Computed values

Crystal & System & Functional & Result \\
\hline
gaseous [Y(OMe)3]2 & - & PBE0-D3(BJ) & r$_{min}$(Y–O), centre to ligand 2.022 Å; longest Y–O distance from central atom to ligand 2.237 Å; partial charge on the central Y from IAO population analysis 1.39 e; Q$_{Bader}$ of the central Y 2.24 e; d(M···M), M = central atom 3.501 Å \\
gaseous Y(OMe)3⁺ & doublet, cation of: trimethoxoyttrium & ωB97X-D3(BJ) & shortest Y–O bond length (central atom to ligand) 1.963 Å; maximum Y–O distance (central atom to ligand) 2.332 Å; smallest ∠(O–Y–O) 105 degrees; largest ∠O–Y–O 118 degrees \\